HfAs (space group Fm-3m) by DFT (r2SCAN) → shear modulus μ 68 GPa, modulus of elasticity in tension 176 GPa
Ti₃NbAl₂ (space group P3̄m1) by DFT (r2SCAN) → shear modulus μ 68 GPa, modulus of elasticity in tension 175 GPa
HfFe₆Ge₆ (space group P6/mmm) by DFT (r2SCAN) → shear modulus μ 88 GPa, modulus of elasticity in tension 220 GPa
W2Mn3Si (space group P63/mmc) by DFT (r2SCAN) → shear modulus μ 158 GPa, modulus of elasticity in tension 391 GPa
CaCu₂O₄ (space group I4₁/a) by r2SCAN+rVV10 → shear modulus μ 61 GPa, modulus of elasticity in tension 159 GPa
PtGeS (space group Pca2₁) by r2SCAN+rVV10 → shear modulus μ 88 GPa, modulus of elasticity in tension 222 GPa
Ca₃MgSe₄ (space group P4/mmm) by DFT (r2SCAN) → shear modulus μ 37 GPa, modulus of elasticity in tension 91 GPa
CdIn₃Sb₃Te (space group R3m) by r2SCAN+rVV10 → shear modulus μ 19 GPa, modulus of elasticity in tension 50 GPa
Y₃Si₅ON₉ (space group Pbcm) by DFT (r2SCAN) → shear modulus μ 118 GPa, modulus of elasticity in tension 291 GPa
Ba₂Ni₃N₂ (space group Aea2) by DFT (r2SCAN) → shear modulus μ 26 GPa, modulus of elasticity in tension 71 GPa
BaCrF7 (space group P21/c) by DFT (r2SCAN) → shear modulus μ 14 GPa, modulus of elasticity in tension 36 GPa
LaLuPt (space group P4/nmm) by r2SCAN+D4 → shear modulus μ 11 GPa, modulus of elasticity in tension 32 GPa
ZrNi₂Zn₃ (space group P6/mmm) by DFT (r2SCAN) → shear modulus μ 67 GPa, modulus of elasticity in tension 175 GPa
CuMgP2O7 (space group P21/c) by r2SCAN+U → shear modulus μ 66 GPa, modulus of elasticity in tension 168 GPa
HfMo₂ (space group Fd3̄m) by r2SCAN+rVV10 → shear modulus μ 73 GPa, modulus of elasticity in tension 196 GPa
GeTe2 (space group P21/c) by r2SCAN+rVV10 → shear modulus μ 8 GPa, modulus of elasticity in tension 19 GPa
BaNi₂Cu₃ (space group Cmcm) by DFT (r2SCAN) → shear modulus μ 35 GPa, modulus of elasticity in tension 92 GPa
Y₃AuO (space group Pnma) by r2SCAN+rVV10 → shear modulus μ 51 GPa, modulus of elasticity in tension 130 GPa
bixbyite lutetium oxide by DFT (r2SCAN) → shear modulus μ 75 GPa, modulus of elasticity in tension 195 GPa; vs experimental value: shear modulus 69.31 GPa (Mn2O3 type, polycrystal, 293 K, 96% dense, resonance), Young's modulus 200 GPa (ceramic)
TaNbMo (space group Fmm2) by r2SCAN+rVV10 → shear modulus μ 65 GPa, modulus of elasticity in tension 177 GPa
Ti2NbSnN (space group Cmcm) by DFT (r2SCAN) → shear modulus μ 53 GPa, modulus of elasticity in tension 143 GPa
Ta₃Te₄Se₂ (space group C2/m) by r2SCAN+rVV10 → shear modulus μ 25 GPa, modulus of elasticity in tension 62 GPa
Cu₃SiS₄ (space group Pmn2₁) by DFT (r2SCAN) → shear modulus μ 34 GPa, modulus of elasticity in tension 90 GPa
GaNb₃N₄ (space group Pm3̄m) by DFT (r2SCAN) → shear modulus μ 70 GPa, modulus of elasticity in tension 193 GPa